Computed values

compound; symmetry; system; method; result
TaSi4C5; Cm; -; DFT (PBEsol); lowest zone-center optical phonon frequency (negative if imaginary) 115.2 cm⁻¹
Hf3ScTi4As4; I4mm, tetragonal; cell parameters taken from Hf3ScTi4P4; DFT (PBEsol); lowest zone-center optical phonon frequency (negative if imaginary) 106.8 cm⁻¹
Sr4SnGeO8; C2/m; -; DFT (r2SCAN); "lowest zone-center optical phonon frequency (negative if imaginary) 70.44 cm⁻¹; average electronic part of the relative permittivity 3.694; orientationally averaged refractive index in the long-wavelength limit 1.922"
Ti2As; I4/mmm; -; DFT (PBEsol); lowest zone-center optical phonon frequency (negative if imaginary) 124.9 cm⁻¹